Relaxed structures from a DFT study of interstitial N near the interface of SiO2 on Si3N4

They can include metastable forms and reference structures, such as a clean host or a free molecule. Learned potentials proposed many of the starting structures, and made any amorphous part.

A periodic cell (H11N82O75Si97, charge +3), relaxed in r2SCAN:
265
Lattice="11.3 0 0 0 11.3 0 0.0291 0.0511 25.4063" pbc="T T T"
O 6.256 10.124 0.083
Si 6.851 8.615 0.183
Si 3.179 9.723 0.249
O 8.952 5.869 0.328
N 1.776 6.45 0.302
O 10.512 10.566 0.311
N 10.697 7.849 0.394
Si 9.614 2.217 0.64
O 4.974 5.914 0.762
N 4.146 8.345 0.751
O 11.049 2.928 0.935
N 1.659 9.239 0.855
Si 1.123 2.003 1.031
Si 6.083 4.758 1.013
N 3.747 11.13 1.067
N 8.274 3.047 1.24
Si 5.484 10.901 1.226
Si 3.446 3.81 1.297
Si 9.98 6.585 1.333
N 6.239 1.012 1.598
O 2.518 2.529 1.672
N 5.055 3.483 1.694
N 9.25 0.837 1.832
N 6.58 7.957 1.787
Si 1.506 6.115 1.916
Si 10.612 11.102 1.86
Si 7.754 1.557 2.043
N 11.18 5.501 1.963
N 0.652 0.873 2.216
N 2.704 4.961 2.32
Si 4.973 8.384 2.308
N 7.07 5.231 2.37
Si 1.286 9.162 2.544
Si 5.498 2.143 2.699
Si 8.007 3.852 2.731
N 5.16 10.026 2.74
Si 7.34 6.864 2.849
N 9.088 7.049 2.832
H 10.259 9.026 2.89
N 10.97 9.751 2.853
Si 3.733 11.023 2.858
N 1.457 7.521 3.051
N 7.061 2.519 3.386
Si 10.949 4.612 3.404
H 3.561 6.855 3.364
N 2.375 10.156 3.486
N 4.288 1.246 3.623
N 4.333 7.453 3.621
N 0.847 3.436 3.729
N 9.448 3.862 3.69
Si 0.686 1.708 3.804
Si 2.356 4.241 3.822
H 9.665 1.608 3.947
Si 9.604 6.713 4.45
N 10.463 1.326 4.492
N 6.74 7.189 4.508
N 11.109 6.011 4.615
N 2.367 5.652 4.742
Si 1.299 6.908 4.694
N 1.931 1.133 4.89
N 3.401 3.51 4.969
Si 1.872 10.708 5.034
Si 3.508 1.851 5.093
Si 5.143 7.115 5.087
H 7.381 2.423 5.206
N 8.501 5.518 5.226
Si 9.042 3.924 5.404
N 9.07 7.877 5.601
N 0.314 10.38 5.669
Si 10.295 0.326 5.803
Si 7.706 6.803 5.873
N 8.035 2.685 5.957
Si 3.252 4.943 5.956
N 4.807 5.636 6.027
N 1.787 7.691 6.206
N 8.826 10.852 6.21
H 10.913 4.892 6.286
N 2.983 10.174 6.285
H 5.478 10.655 6.401
N 4.97 8.235 6.456
N 10.225 4.21 6.599
Si 8.917 9.191 6.568
N 4.155 1.553 6.687
Si 3.277 8.531 6.75
Si 4.243 11.158 6.998
N 10.831 0.822 7.33
Si 0.603 10.758 7.305
N 2.251 5.146 7.385
Si 5.753 5.287 7.445
N 6.939 6.607 7.366
N 7.471 9.3 7.545
Si 7.457 2.524 7.558
N 6.055 3.576 7.66
Si 1.828 6.769 7.732
Si 6.222 8.175 7.809
N 10.094 8.791 7.846
Si 7.934 10.981 7.753
N 6.774 0.933 7.938
Si 4.672 2.561 8.107
N 11.178 9.338 8.133
Si 10.247 3.811 8.248
N 1.727 0.287 8.254
N 0.569 3.173 8.307
N 3.155 7.711 8.292
Si 0.551 1.505 8.497
N 8.944 2.712 8.495
Si 1.963 4.069 8.682
N 4.255 10.875 8.72
N 3.27 3.098 8.911
N 4.868 5.575 8.856
N 0.696 6.944 9.031
N 8.893 11.164 9.166
Si 5.683 0.412 9.271
N 5.584 8.188 9.444
Si 4.275 7.047 9.466
Si 0.613 8.561 9.54
Si 2.694 11.031 9.546
Si 9.409 1.478 9.618
N 10.223 4.905 9.561
H 5.223 5.004 9.617
N 5.114 1.897 9.74
N 11.097 1.271 10.023
H 9.315 5.083 9.97
N 1.945 9.56 10.054
N 1.7 4.785 10.228
Si 0.26 5.72 10.266
N 6.494 10.659 10.289
Si 3.602 2.348 10.476
N 2.449 1.052 10.745
Si 8.077 11.17 10.694
Si 5.871 9.162 10.854
N 8.445 1.572 10.996
N 3.836 6.53 11.049
H 8.906 7.204 10.987
N 11.081 8.747 10.995
Si 2.936 5.034 11.408
Si 0.673 0.919 11.462
Si 1.317 9.289 11.651
N 3.71 3.518 11.752
Si 10.052 7.618 11.806
N 11.202 6.286 11.871
O 7.062 8.752 11.912
N 4.486 9.202 11.935
N 8.731 10.754 12.241
Si 3.813 7.653 12.37
N 1.014 10.762 12.376
Si 9.1 1.179 12.522
N 2.103 8.032 12.527
N 10.793 1.639 12.637
O 2.25 5.43 12.832
O 5.657 4.756 12.942
Si 1.177 6.629 13.01
Si 7.453 9.935 13.015
N 6.113 11.077 13.041
Si 4.577 3.566 13.307
Si 4.632 10.272 13.347
N 9.662 8.216 13.354
O 5.443 2.253 13.607
H 10.248 9.007 13.607
O 3.296 11.16 13.625
O 8.071 1.633 13.705
N 4.723 7.062 13.769
Si 6.087 5.967 13.93
O 7.523 6.769 13.87
Si 1.726 10.817 13.934
Si 6.534 1.154 13.99
Si 0.126 1.954 14.189
O 1.271 3.083 14.175
O 0.818 6.903 14.566
Si 8.458 7.946 14.55
O 0.874 0.608 14.71
O 3.65 3.773 14.656
N 7.578 9.434 14.66
O 1.509 9.458 14.739
N 4.891 9.536 14.908
O 10.284 2.315 15.241
O 6.273 5.171 15.331
Si 4.546 7.903 15.278
Si 2.286 3.298 15.449
O 6.408 0.525 15.492
Si 1.532 8.039 15.509
Si 6.318 10.191 15.678
O 3.064 7.633 15.822
O 9.143 7.771 15.987
O 2.454 1.873 16.257
O 5.666 7.395 16.346
O 1.534 4.358 16.464
Si 6.367 5.962 16.741
Si 10.246 2.042 16.839
O 10.524 5.787 16.823
O 0.824 8.236 16.926
O 8.747 1.576 17.136
O 0.083 0.989 17.267
Si 9.332 6.781 17.26
O 6.159 9.94 17.267
Si 1.688 0.912 17.39
Si 0.231 4.676 17.432
O 7.852 6.101 17.363
O 1.963 10.586 17.484
O 10.596 3.383 17.634
O 5.471 5.123 17.741
Si 1.211 9.277 18.129
O 4.675 2.781 18.35
Si 7.966 1.787 18.529
O 7.272 3.249 18.582
Si 5.821 10.768 18.637
O 6.83 0.695 18.688
Si 5.791 3.894 18.729
O 9.7 7.503 18.671
O 11.081 9.734 18.742
O 4.364 0.154 18.755
O 2.252 1.584 18.751
O 0.638 5.155 18.905
Si 3.825 1.642 19.129
O 2.082 8.417 19.215
Si 9.977 8.852 19.541
O 9.052 1.478 19.677
O 8.549 9.568 19.762
O 6.016 9.833 19.948
O 5.712 4.591 20.177
O 3.817 6.543 20.187
Si 0.746 4.981 20.508
Si 2.501 7.464 20.476
O 3.941 2.111 20.67
O 1.829 3.799 20.733
Si 7.365 9.841 20.848
O 1.318 6.443 20.974
O 10.602 8.742 21.048
Si 4.811 5.591 21.064
Si 8.951 0.988 21.213
O 10.651 4.545 21.279
Si 3.131 3.228 21.504
O 7.655 11.322 21.487
O 10.228 0.074 21.596
O 2.904 8.457 21.711
O 8.927 2.41 21.998
O 3.97 4.538 21.981
O 5.767 6.526 21.954
O 7.275 8.707 22.011
Si 10.825 9.97 22.107
O 1.103 10.276 22.348
Si 10.027 3.53 22.416
O 2.654 2.429 22.808
Si 6.802 7.384 22.821
Si 2.175 9.217 22.914
O 11.25 2.631 22.966
O 8.072 6.461 23.248
O 10.107 9.466 23.473
Si 1.374 2.888 23.636
O 9.325 4.288 23.683
O 1.406 4.573 23.733
O 1.267 8.15 23.755
O 3.647 6.516 23.958
O 3.198 9.849 24.028
Si 8.302 5.319 24.379
N 6.099 7.755 24.361
Si 2.509 5.467 24.522
H 9.538 1.742 24.691
O 1.466 1.842 24.889
O 6.884 4.721 24.968
Si 9.943 9.262 25.048
Si 4.678 7.13 25.07
O 3.334 4.221 25.161
Si 1.051 7.962 25.329
O 8.429 8.896 25.376

A periodic cell (H11N82O75Si97, net moment 1 μB), relaxed in r2SCAN:
265
Lattice="11.3 0 0 0 11.3 0 0.0291 0.0511 25.4063" pbc="T T T"
O 6.282 10.148 0.115
Si 6.849 8.628 0.212
O 8.981 5.878 0.331
N 1.784 6.472 0.331
Si 3.192 9.735 0.297
O 10.484 10.577 0.318
N 10.702 7.855 0.396
Si 9.615 2.238 0.669
O 4.976 5.924 0.768
N 4.164 8.366 0.794
O 11.064 2.937 0.928
N 1.653 9.269 0.866
Si 1.134 2.005 1.047
Si 6.098 4.788 1.05
N 3.756 11.15 1.078
N 8.283 3.086 1.26
Si 3.454 3.823 1.313
Si 5.489 10.914 1.262
Si 9.998 6.595 1.358
N 6.245 1.041 1.597
O 2.537 2.53 1.657
N 5.066 3.508 1.704
N 9.243 0.859 1.817
N 6.601 7.967 1.796
Si 10.603 11.115 1.88
N 11.192 5.497 1.972
Si 1.515 6.13 1.952
Si 7.755 1.589 2.055
N 0.657 0.872 2.21
N 2.7 4.957 2.332
N 7.086 5.269 2.398
Si 5.006 8.419 2.353
Si 1.293 9.188 2.568
Si 5.501 2.157 2.71
Si 8.021 3.882 2.77
N 9.113 7.086 2.835
N 5.194 10.055 2.781
Si 7.358 6.912 2.896
H 10.259 9.041 2.947
N 10.969 9.759 2.851
Si 3.745 11.022 2.876
N 1.465 7.537 3.064
N 7.061 2.545 3.392
Si 10.973 4.592 3.422
H 3.59 6.907 3.463
N 2.378 10.176 3.504
N 4.296 1.268 3.626
N 0.866 3.409 3.728
N 9.475 3.84 3.705
N 4.388 7.487 3.672
Si 0.689 1.677 3.832
Si 2.367 4.236 3.849
H 9.682 1.754 4.069
Si 9.619 6.651 4.43
N 10.452 1.233 4.456
N 6.809 7.356 4.538
N 11.137 5.992 4.604
N 2.386 5.662 4.734
Si 1.321 6.92 4.719
N 1.954 1.137 4.896
N 3.42 3.526 4.993
Si 3.517 1.863 5.107
N 8.447 5.527 5.121
Si 5.221 7.211 5.147
Si 1.901 10.71 5.096
H 7.394 2.428 5.211
Si 9.037 3.972 5.439
N 9.232 7.833 5.719
N 0.356 10.39 5.696
Si 10.292 0.264 5.808
Si 7.734 6.808 5.876
N 8.06 2.676 5.951
Si 3.287 4.992 5.964
N 4.85 5.67 6.015
N 1.85 7.705 6.202
N 3.087 10.155 6.237
H 10.785 5.026 6.369
N 8.972 10.616 6.351
H 5.567 10.688 6.408
N 5.072 8.286 6.536
N 10.205 4.229 6.609
N 4.183 1.543 6.682
Si 3.358 8.532 6.786
N 9.756 7.273 7.029
Si 4.3 11.141 6.972
Si 9.355 9.011 7.112
N 10.792 0.883 7.3
N 2.276 5.187 7.385
Si 5.78 5.274 7.43
N 6.987 6.564 7.372
Si 0.431 10.687 7.395
Si 7.483 2.487 7.555
N 6.074 3.553 7.643
Si 1.824 6.815 7.748
N 7.686 9.171 7.818
Si 7.999 10.896 7.766
N 6.813 0.874 7.921
Si 6.326 8.15 7.863
Si 4.684 2.56 8.088
N 10.859 9.397 8.063
N 1.688 0.256 8.177
Si 10.269 3.803 8.229
N 0.601 3.179 8.3
N 3.177 7.707 8.312
Si 0.556 1.518 8.43
N 8.942 2.72 8.507
Si 1.97 4.081 8.651
N 4.25 10.856 8.701
N 3.285 3.11 8.891
N 4.905 5.56 8.852
N 0.642 7 9.003
Si 5.689 0.387 9.244
N 8.891 11.192 9.211
Si 4.293 7.034 9.449
Si 0.332 8.657 9.366
N 5.614 8.159 9.476
Si 2.642 11 9.467
Si 9.421 1.488 9.614
N 10.245 4.883 9.561
H 5.272 4.997 9.612
N 5.12 1.878 9.712
H 9.329 5.09 9.933
N 1.782 9.575 9.934
N 11.11 1.284 9.992
N 1.714 4.834 10.189
Si 0.262 5.761 10.214
N 6.482 10.67 10.321
Si 3.596 2.324 10.432
N 2.449 1.023 10.701
Si 8.068 11.201 10.699
N 10.964 8.735 10.943
Si 5.877 9.159 10.854
N 8.453 1.604 11.01
N 3.862 6.516 11.044
H 8.842 7.12 11.025
Si 0.676 0.89 11.399
Si 2.934 5.039 11.371
Si 1.229 9.252 11.524
N 3.698 3.503 11.726
Si 10.013 7.587 11.784
N 11.182 6.276 11.851
O 7.053 8.758 11.941
N 4.479 9.202 11.93
Si 3.785 7.658 12.336
N 0.982 10.719 12.32
N 8.721 10.773 12.253
Si 9.099 1.189 12.518
N 2.065 8.034 12.452
N 10.799 1.62 12.621
O 2.243 5.429 12.803
O 5.645 4.761 12.933
Si 1.164 6.63 12.955
Si 7.449 9.956 13.016
N 6.103 11.086 13.056
Si 4.562 3.563 13.266
N 9.642 8.193 13.342
Si 4.622 10.271 13.335
H 10.198 9.022 13.537
O 5.439 2.268 13.614
O 3.283 11.166 13.572
O 8.069 1.645 13.716
N 4.685 7.066 13.762
Si 1.719 10.785 13.849
Si 6.044 5.982 13.918
O 7.492 6.771 13.902
Si 6.529 1.162 13.986
Si 0.138 1.922 14.152
O 1.251 3.084 14.174
O 0.837 6.894 14.534
Si 8.439 7.965 14.536
O 3.64 3.773 14.634
O 0.91 0.589 14.673
O 1.532 9.452 14.714
N 7.586 9.459 14.666
N 4.86 9.56 14.914
O 10.3 2.272 15.225
O 6.226 5.175 15.327
Si 4.534 7.93 15.255
Si 2.281 3.304 15.421
O 6.401 0.544 15.499
Si 1.542 8.032 15.471
Si 6.299 10.201 15.647
O 3.063 7.632 15.838
O 9.135 7.784 15.982
O 2.454 1.886 16.25
O 5.65 7.412 16.342
O 1.538 4.366 16.454
Si 6.349 5.981 16.719
Si 10.261 2.028 16.816
O 10.51 5.786 16.819
O 0.825 8.238 16.896
O 8.761 1.578 17.14
Si 9.32 6.792 17.24
O 0.094 0.979 17.268
O 7.84 6.107 17.347
O 6.171 9.956 17.256
Si 1.701 0.909 17.368
Si 0.23 4.678 17.409
O 1.975 10.584 17.481
O 10.607 3.376 17.607
O 5.48 5.141 17.75
Si 1.218 9.267 18.101
O 4.691 2.795 18.362
Si 7.982 1.795 18.53
O 7.286 3.259 18.59
Si 5.84 10.776 18.62
O 6.842 0.709 18.698
O 2.266 1.582 18.735
Si 5.807 3.913 18.732
O 9.694 7.502 18.664
O 11.091 9.722 18.729
O 4.383 0.167 18.757
O 0.627 5.151 18.891
Si 3.834 1.65 19.126
O 2.087 8.415 19.203
Si 9.988 8.848 19.537
O 9.068 1.485 19.679
O 8.563 9.57 19.763
O 6.033 9.845 19.939
O 5.73 4.611 20.182
O 3.823 6.556 20.19
Si 0.744 4.987 20.494
Si 2.503 7.475 20.477
O 3.933 2.12 20.669
O 1.837 3.812 20.713
Si 7.376 9.841 20.85
O 1.316 6.449 20.953
O 10.616 8.744 21.044
Si 4.823 5.61 21.072
Si 8.975 0.989 21.216
O 10.651 4.551 21.265
Si 3.129 3.244 21.504
O 7.674 11.326 21.483
O 10.249 0.068 21.588
O 2.896 8.459 21.717
O 8.95 2.411 21.996
O 3.978 4.549 21.969
O 5.774 6.546 21.957
O 7.276 8.712 22.008
Si 10.842 9.963 22.12
Si 10.034 3.547 22.426
O 1.12 10.269 22.354
O 2.651 2.454 22.807
Si 6.796 7.402 22.857
O 11.271 2.667 22.964
Si 2.187 9.209 22.95
O 8.071 6.474 23.254
O 10.121 9.471 23.478
Si 1.385 2.923 23.663
O 9.315 4.313 23.666
O 1.422 4.608 23.735
O 1.268 8.148 23.774
O 3.652 6.541 23.982
O 3.21 9.836 24.053
Si 8.306 5.342 24.402
N 6.088 7.785 24.37
Si 2.516 5.498 24.56
H 9.531 1.796 24.705
O 1.472 1.862 24.89
O 6.891 4.75 24.986
Si 4.679 7.167 25.111
Si 9.943 9.264 25.065
O 3.331 4.234 25.171
O 8.423 8.877 25.325
Si 1.062 7.989 25.365

A periodic cell (H11N82O75Si97, net moment 1 μB), relaxed in r2SCAN:
265
Lattice="11.3 0 0 0 11.3 0 0.0291 0.0511 25.4063" pbc="T T T"
O 6.318 10.117 0.109
N 1.789 6.428 0.249
Si 6.895 8.599 0.209
O 8.995 5.909 0.349
Si 3.24 9.708 0.269
O 10.522 10.573 0.304
N 10.741 7.847 0.392
Si 9.648 2.23 0.672
O 5.011 5.894 0.759
N 4.202 8.332 0.771
N 1.694 9.249 0.819
O 11.113 2.908 0.899
Si 1.177 1.97 1.02
Si 6.15 4.779 1.068
N 3.8 11.114 1.068
Si 3.511 3.777 1.241
N 8.333 3.084 1.294
Si 5.536 10.884 1.262
Si 10.025 6.606 1.383
N 6.295 1.011 1.603
O 2.596 2.483 1.616
N 5.112 3.479 1.688
N 9.281 0.845 1.814
N 6.656 7.933 1.789
Si 1.528 6.074 1.862
Si 10.637 11.099 1.868
N 11.202 5.469 1.962
Si 7.797 1.577 2.07
N 0.696 0.849 2.194
N 2.713 4.907 2.221
Si 5.055 8.375 2.325
N 7.127 5.269 2.426
Si 1.329 9.157 2.517
Si 5.533 2.125 2.707
Si 8.053 3.877 2.805
N 11.008 9.734 2.827
N 5.231 10.007 2.77
Si 7.426 6.92 2.937
N 9.183 7.112 2.879
H 10.294 9.015 2.906
Si 3.781 10.964 2.864
N 1.511 7.492 2.952
N 7.086 2.527 3.402
Si 10.991 4.597 3.439
H 3.698 6.794 3.416
N 2.397 10.132 3.49
N 4.338 1.194 3.612
N 4.44 7.442 3.638
N 0.89 3.393 3.694
Si 2.413 4.177 3.734
Si 0.713 1.667 3.802
N 9.503 3.834 3.756
H 9.743 1.878 4.113
N 10.472 1.259 4.437
Si 9.699 6.73 4.523
N 2.476 5.597 4.619
N 11.205 5.989 4.606
Si 1.421 6.868 4.575
N 6.861 7.422 4.561
N 3.534 3.466 4.816
N 1.969 1.114 4.868
Si 3.545 1.818 5.06
N 8.46 5.581 5.081
Si 5.277 7.204 5.117
Si 1.889 10.688 5.069
H 7.411 2.465 5.195
Si 9.018 4.044 5.477
N 0.33 10.391 5.676
Si 10.289 0.3 5.783
Si 3.435 4.897 5.801
N 9.304 7.786 5.849
N 4.96 5.633 5.924
Si 7.81 6.867 5.909
N 8.044 2.729 5.96
N 1.986 7.684 5.99
N 3.062 10.158 6.237
N 8.924 10.679 6.293
H 5.514 10.688 6.446
H 10.709 5.14 6.513
N 5.059 8.247 6.544
N 4.139 1.561 6.687
N 10.073 4.387 6.74
Si 3.358 8.533 6.739
Si 9.303 9.082 6.91
Si 4.245 11.158 6.993
N 2.464 5.041 7.217
N 10.754 0.849 7.31
Si 5.801 5.282 7.405
N 7.017 6.565 7.386
Si 1.919 6.658 7.392
Si 0.379 10.641 7.382
Si 7.451 2.488 7.552
N 6.042 3.554 7.659
N 7.696 9.156 7.759
Si 7.977 10.896 7.765
N 6.787 0.866 7.924
Si 6.318 8.135 7.85
N 10.789 9.281 7.982
Si 4.623 2.595 8.104
N 1.631 0.208 8.179
N 0.444 6.273 8.164
N 0.569 3.176 8.268
Si 10.232 3.808 8.306
N 3.036 7.651 8.255
Si 0.531 1.51 8.42
N 8.915 2.686 8.498
Si 1.917 4.143 8.591
N 4.194 10.855 8.717
N 4.883 5.591 8.805
N 3.219 3.139 8.92
Si 5.645 0.393 9.24
N 8.874 11.16 9.209
N 0.166 6.965 9.273
Si 4.219 7.038 9.401
N 5.539 8.186 9.44
Si 0.17 8.705 9.429
Si 2.585 10.977 9.476
Si 9.396 1.465 9.606
H 5.259 5.047 9.575
N 5.064 1.88 9.706
N 10.152 4.657 9.804
N 1.676 9.555 9.942
N 11.084 1.275 9.987
N 1.661 4.896 10.178
H 9.268 4.625 10.289
N 6.445 10.666 10.304
Si 3.539 2.328 10.43
Si 0.102 5.612 10.439
N 2.404 1.009 10.698
Si 8.033 11.186 10.692
Si 5.821 9.161 10.84
N 8.423 1.587 10.999
N 3.827 6.529 11.019
N 10.887 8.747 11.038
H 8.806 7.08 11.116
Si 0.645 0.883 11.4
Si 2.898 5.051 11.356
Si 1.175 9.239 11.561
N 3.651 3.509 11.723
Si 9.963 7.571 11.876
O 6.995 8.756 11.934
N 4.425 9.211 11.923
N 11.102 6.229 12.03
N 8.679 10.761 12.249
Si 3.748 7.657 12.327
N 0.968 10.721 12.336
Si 9.063 1.175 12.512
N 2.021 8.015 12.462
N 10.764 1.608 12.62
O 2.23 5.429 12.807
O 5.604 4.774 12.929
Si 1.148 6.617 13.026
Si 7.402 9.951 13.013
N 6.064 11.091 13.045
Si 4.522 3.572 13.258
Si 4.584 10.281 13.333
N 9.602 8.216 13.412
O 5.408 2.279 13.593
H 10.129 9.067 13.579
O 3.26 11.195 13.579
O 8.033 1.642 13.704
N 4.649 7.076 13.762
Si 6.008 5.988 13.924
O 7.453 6.789 13.926
Si 1.703 10.793 13.864
Si 6.489 1.17 13.974
Si 0.101 1.911 14.155
O 1.218 3.072 14.169
O 3.605 3.776 14.63
O 0.86 6.889 14.602
Si 8.387 7.986 14.582
O 0.869 0.58 14.687
O 1.554 9.451 14.724
N 7.538 9.48 14.671
N 4.825 9.571 14.912
O 10.263 2.263 15.225
O 6.195 5.17 15.326
Si 4.521 7.94 15.259
Si 2.249 3.302 15.416
O 6.353 0.564 15.491
Si 1.554 8.048 15.512
Si 6.258 10.222 15.65
O 3.07 7.644 15.89
O 9.07 7.817 16.034
O 2.435 1.886 16.243
O 5.657 7.42 16.326
O 1.499 4.359 16.448
Si 6.333 5.98 16.717
Si 10.233 2.03 16.819
O 10.492 5.812 16.823
O 0.811 8.26 16.917
O 8.744 1.552 17.151
O 0.082 1.004 17.282
Si 9.292 6.798 17.265
O 6.148 9.97 17.257
Si 1.688 0.922 17.374
Si 0.197 4.685 17.407
O 7.822 6.088 17.357
O 1.961 10.6 17.49
O 10.551 3.396 17.591
O 5.456 5.149 17.749
Si 1.214 9.283 18.121
O 4.689 2.79 18.326
Si 7.968 1.794 18.538
O 7.277 3.261 18.568
Si 5.829 10.777 18.633
O 6.826 0.713 18.719
O 2.264 1.597 18.734
Si 5.797 3.91 18.715
O 9.677 7.501 18.687
O 11.085 9.732 18.744
O 4.369 0.162 18.758
O 0.606 5.139 18.89
Si 3.836 1.655 19.109
O 2.095 8.422 19.203
Si 9.982 8.854 19.548
O 9.053 1.5 19.693
O 8.562 9.586 19.764
O 6.032 9.845 19.949
O 5.724 4.593 20.171
O 3.839 6.552 20.186
Si 0.753 4.982 20.492
Si 2.519 7.473 20.469
O 3.965 2.134 20.644
O 1.857 3.814 20.694
O 1.331 6.447 20.939
Si 7.38 9.844 20.858
O 10.619 8.746 21.047
Si 4.837 5.603 21.068
Si 8.976 0.994 21.229
O 10.672 4.542 21.28
Si 3.145 3.241 21.487
O 7.678 11.326 21.497
O 10.255 0.072 21.584
O 2.923 8.462 21.698
O 5.809 6.528 21.942
O 8.957 2.414 22.016
O 3.987 4.545 21.969
O 7.298 8.699 22.001
Si 10.862 9.971 22.115
O 1.145 10.277 22.33
Si 10.056 3.539 22.443
O 2.666 2.413 22.764
Si 6.833 7.381 22.847
Si 2.213 9.217 22.927
O 11.286 2.634 22.958
O 8.108 6.451 23.242
O 10.154 9.472 23.474
Si 1.412 2.881 23.637
O 9.369 4.313 23.696
O 1.462 4.565 23.692
O 1.289 8.15 23.735
O 3.702 6.516 23.954
O 3.251 9.826 24.025
Si 8.348 5.344 24.418
N 6.133 7.756 24.363
Si 2.564 5.458 24.503
H 9.527 1.8 24.708
O 1.513 1.821 24.863
O 6.942 4.736 25.002
O 3.395 4.19 25.098
Si 4.722 7.134 25.094
Si 9.982 9.256 25.06
Si 1.092 7.968 25.323
O 8.463 8.87 25.313
